1. Pd4LaBaGeSi3 (P4/mmm): r²SCAN density 7.11 g/cc, energy above the convex hull of competing phases 36 meV atom⁻¹, cohesive energy of the solid 4.84 eV atom⁻¹, density of states at the Fermi energy 0.49 per eV per atom
2. La2CoHfO6 (P21/c): r²SCAN+U+rVV10 density 7.73 g/cc, energy above the convex hull of competing phases -6 meV atom⁻¹
3. ThB2O5 (P2_1/c): r²SCAN density 6.84 g/cc, energy above the convex hull of competing phases 20 meV atom⁻¹, cohesive energy of the solid 7.23 eV atom⁻¹; vs observed: ThB2O5 (monoclinic, C2/m): density = 5.53 g/cm³
4. ScHf7TiN11 (Cm): PBEsol density 10.80 g/cc, energy above the convex hull of competing phases 39 meV atom⁻¹, density of states at the Fermi energy 0.19 per eV per atom
5. RaMgCl4 (I41/a): r²SCAN+rVV10 density 3.65 g/cc, energy above the convex hull of competing phases 43 meV atom⁻¹, cohesive energy of the solid 3.99 eV atom⁻¹
6. MgLaBaSbO6 (Pc): r²SCAN density 6.55 g/cc, energy above the convex hull of competing phases 22 meV atom⁻¹, cohesive energy of the solid 5.55 eV atom⁻¹
7. disodium oxalate (P-1): r²SCAN+rVV10 density 2.38 g/cc, cohesive energy of the solid 5.30 eV atom⁻¹
8. ScFrO2 (P4/nmm): r²SCAN+rVV10 density 6.22 g/cc, energy above the convex hull of competing phases 12 meV atom⁻¹
9. AlGaFe (I4mm): r²SCAN density 6.53 g/cc, energy above the convex hull of competing phases 68 meV atom⁻¹, cohesive energy of the solid 3.82 eV atom⁻¹, density of states at the Fermi energy 0.03 per eV per atom
10. ZnAl2As2Te (Pca21): r²SCAN density 4.46 g/cc, energy above the convex hull of competing phases 33 meV atom⁻¹, cohesive energy of the solid 3.35 eV atom⁻¹
11. DyRuSi (Pnma): r²SCAN density 9.12 g/cc, energy above the convex hull of competing phases 7 meV atom⁻¹, density of states at the Fermi energy 0.74 per eV per atom
12. GaRhEuGe (Pnma): r²SCAN density 8.33 g/cc, energy above the convex hull of competing phases 88 meV atom⁻¹, cohesive energy of the solid 4.30 eV atom⁻¹, density of states at the Fermi energy 0.76 per eV per atom
13. TlZr2AsTe2 (P-3m1): r²SCAN+rVV10 density 7.48 g/cc, energy above the convex hull of competing phases -10 meV atom⁻¹, cohesive energy of the solid 4.74 eV atom⁻¹, density of states at the Fermi energy 0.28 per eV per atom
14. WNbB (C2/m): r²SCAN density 12.34 g/cc, cohesive energy of the solid 7.30 eV atom⁻¹, density of states at the Fermi energy 0.273 per eV per atom
15. BiSi3Te6 (C2/m): r²SCAN+rVV10 density 5.28 g/cc, energy above the convex hull of competing phases 25 meV atom⁻¹, cohesive energy of the solid 3.34 eV atom⁻¹
16. Bi6Sr13O4 (Cm): r²SCAN density 5.75 g/cc, cohesive energy of the solid 3.88 eV atom⁻¹